Br2 I4 Na2 Re1, 2D sheet; DFT-r2SCAN; largest spin moment on one atom 2.518 μB
hexagonal CsNiCl₃ (caesium nickel chloride) (space group P6₃/mmc, no. 194), Cu_Ni, 25% Cu; DFT-PBEsol; largest spin moment on one atom 1.451 μB
beta-cesium trichlorochromate(II), (100)-oriented surface, 18.6 Å film; PBEsol+U (remark: not the ground state); largest spin moment on one atom 3.755 μB
orthorhombic F4 Fe1 Mg1(100) (space group Cmmm, no. 65), 6.7 Å film; HSEsol; largest spin moment on one atom 3.409 μB